Computed values

- Ag$_{2}$CsRb$_{3}$Te$_{4}$Tl$_{2}$ [Pm]: DFT-HSE06 density 5.287 g/cm³, mean distance to the nearest neighbour 3.194 Å, lattice constant a 5.637 Å, lattice constant b 4.857 Å, lattice constant c 17.48 Å, β of the conventional cell 91.13 °
- CuF$_{6}$LiSr [P312], +2.25% strain applied along the [1$\bar{1}$00] axis: DFT-HSE06 calculated band gap 4.2 eV
- O$_{6}$SeSr$_{3}$ [R$\bar{3}$]: DFT-r2SCAN lowest optical phonon at the zone centre (negative if imaginary) 86.88 cm⁻¹
- rutile tin dioxide [P4$_{2}$/mnm], (100) in-plane biaxial strain of +1.5%: DFT-r2SCAN energy relative to the unstrained cell 4.630 meV/atom, mean in-plane stress, positive in tension 4.208 GPa
- V4GaSnC2 [P-6m2]: DFT-HSE06 lowest optical phonon at the zone centre (negative if imaginary) 89.51 cm⁻¹
- AgInSiTe4 [I-4]: PET-OMat-S (machine-learned potential) bulk modulus 25 GPa
- OS$_{7}$Si$_{4}$ [P1]: DFT-r2SCAN lowest optical phonon at the zone centre (negative if imaginary) 60.14 cm⁻¹
- NbTa$_{4}$ [P$\bar{1}$]: BEEF-vdW volume 18 Å³/atom